## Li8InO6 (space group R-3)
DFT (r2SCAN) results
interband ε$_{2}$ at 0.5 eV: 10
interband ε$_{2}$ at 0.75 eV: 3.4
interband ε$_{2}$ at 1 eV: 2.0
interband ε$_{2}$ at 1.25 eV: 1.4
interband ε$_{2}$ at 1.5 eV: 0.82
interband ε$_{2}$ at 2 eV: 0.34

## rocksalt PrP
r2SCAN+rVV10 results
interband ε$_{2}$ at 3 eV: 8.6
interband ε$_{2}$ at 5 eV: 8.6

## tetragonal YSc$_{3}$Ir$_{4}$ (space group P4/mmm)
DFT (r2SCAN) results
interband ε$_{2}$ at 3 eV: 6.8
interband ε$_{2}$ at 5 eV: 16

## orthorhombic Sr$_{3}$Pd$_{2}$In$_{9}$ (space group Immm)
DFT (r2SCAN) results
interband ε$_{2}$ at 3 eV: 13
interband ε$_{2}$ at 5 eV: 5.3

## orthorhombic Ti$_{6}$VIr$_{5}$ (space group Cmmm)
DFT (r2SCAN) results
interband ε$_{2}$ at 3 eV: 18
interband ε$_{2}$ at 5 eV: 14

## tetragonal SrMgIrZn$_{2}$ (space group P4/mmm)
DFT (r2SCAN) results
interband ε$_{2}$ at 3 eV: 9.8
interband ε$_{2}$ at 5 eV: 6.4

## tetragonal SrPd$_{2}$GaSb (space group P4/nmm)
DFT (r2SCAN) results
interband ε$_{2}$ at 3 eV: 5.9
interband ε$_{2}$ at 5 eV: 6.3

## Sc6Bi5Sb (space group C2/m)
r2SCAN+rVV10 results
interband ε$_{2}$ at 0.5 eV: 7.1
interband ε$_{2}$ at 0.75 eV: 6.1
interband ε$_{2}$ at 1 eV: 14
interband ε$_{2}$ at 1.25 eV: 17
interband ε$_{2}$ at 1.5 eV: 18
interband ε$_{2}$ at 2 eV: 17

## cubic CaRh$_{2}$In (space group Fm-3m)
DFT (r2SCAN) results
interband ε$_{2}$ at 3 eV: 12
interband ε$_{2}$ at 5 eV: 4.3

## Sc3Rh2Ga (space group P4/mmm)
DFT (r2SCAN) results
interband ε$_{2}$ at 3 eV: 10
interband ε$_{2}$ at 5 eV: 12

## Y2NbRu5Si2 (space group P4/mbm)
DFT (r2SCAN) results
interband ε$_{2}$ at 0.5 eV: 26
interband ε$_{2}$ at 0.75 eV: 14
interband ε$_{2}$ at 1 eV: 17
interband ε$_{2}$ at 1.25 eV: 21
interband ε$_{2}$ at 1.5 eV: 18
interband ε$_{2}$ at 2 eV: 22

## trigonal VFeZn (space group P3m1)
DFT (r2SCAN) results
interband ε$_{2}$ at 3 eV: 17
interband ε$_{2}$ at 5 eV: 6.5

## tetragonal La$_{4}$W$_{3}$N$_{10}$ (space group I4/mmm)
DFT (r2SCAN) results
interband ε$_{2}$ at 3 eV: 13
interband ε$_{2}$ at 5 eV: 6.6

## orthorhombic Y$_{2}$Co$_{5}$B$_{4}$ (space group Fmmm)
DFT (r2SCAN) results
interband ε$_{2}$ at 0.5 eV: 32
interband ε$_{2}$ at 0.75 eV: 32
interband ε$_{2}$ at 1 eV: 45
interband ε$_{2}$ at 1.25 eV: 33
interband ε$_{2}$ at 1.5 eV: 30
interband ε$_{2}$ at 2 eV: 18

## orthorhombic AgAu$_{5}$Al$_{2}$ (space group Immm)
DFT (r2SCAN) results
interband ε$_{2}$ at 3 eV: 7.6
interband ε$_{2}$ at 5 eV: 4.8

## W3BC (space group Cmcm)
DFT (r2SCAN) results
interband ε$_{2}$ at 3 eV: 16
interband ε$_{2}$ at 5 eV: 12